First-principles data

compound & system & method & dNN(Ru–O) at q = -4 [Å] & Ru displacement from the ideal lattice site, charge state -4 [Å] \\
\hline
zircon-type ZrSiO4 & Ru_Si defect & DFT-HSE06 & 1.97 & 0.99 \\